With HSE06 hybrid DFT, we obtain for InGeTe3 [P-31m, trigonal] a calculated minimum direct band gap of 1.30 eV and a calculated band gap with SOC of 0.78 eV.

With Boltzmann equation in r2SCAN, we obtain for Cu2CdSnTe2Se2 [Fmm2, orthorhombic] an off-diagonal fraction κ_OD/κ_L at room temperature (BTE, r2SCAN) of 2.26 % and an average relative linewidth ⟨Γ/ω⟩ at room temperature from the r2SCAN phonon Boltzmann equation of 3.14 %.

Calculations on Cu2NiSiO5 [C2/m, monoclinic] (temperature: 300, grain: 20, mass of: Cu, mass: 24.0) with Boltzmann equation in the hybrid HSE06, with Cu's mass set to 24 yield a HSE06-BTE average phonon linewidth normalized by frequency at room temperature with mass substitution on one element of 2.77 %, a coherence fraction κ_C/κ_L at room temperature (HSE06 phonon BTE, one element's mass changed) of 9.34 %, a four-phonon scattering fraction for heat-carrying phonons at room temperature (BTE, HSE06, one element's mass changed) of 9.8 % and a Λ_50% of κ_L accumulation (300 K, BTE, HSE06, one element's mass changed) of 50.0 nm.

With optB86b-vdW, we obtain for pilsenite (Bi4Te3) [R-3m] a formation enthalpy of -0.17 eV per atom.

Calculations on the (010) AgAsS surface [Pnma, orthorhombic] with r2SCAN+rVV10 yield a vacuum work function of 5.17 eV.

With r2SCAN+DMFT at 600 K with a fixed double counting, paramagnetic, from the conductivity under 0.5 eV, we obtain for Fe6Co [R-3m] a plasma energy from the DMFT conductivity integrated up to 0.5 eV of 5.50 eV.

Calculations on double perovskite Sr2CuTeO6 with r2SCAN+U (remark: without scattering by spins) yield a κ_ph,a (300 K, r2SCAN+U BTE) of 3.07 W m⁻¹ K⁻¹, a κ_lat,b (300 K, BTE, r²SCAN+U) of 3.07 W m⁻¹ K⁻¹, a phonon thermal conductivity in the c direction at room temperature from the BTE with r2SCAN+U force constants of 2.41 W m⁻¹ K⁻¹, a largest eigenvalue of κ_lat (r2SCAN+U, phonon BTE, T = 300 K) of 3.07 W m⁻¹ K⁻¹ and an average κ_L at room temperature without isotope scattering (r2SCAN+U, phonon BTE) of 2.86 W m⁻¹ K⁻¹.

With r2SCAN meta-GGA, we obtain for Ba3Rh3Tl [Cmcm, orthorhombic] a formation enthalpy of -0.29 eV per atom.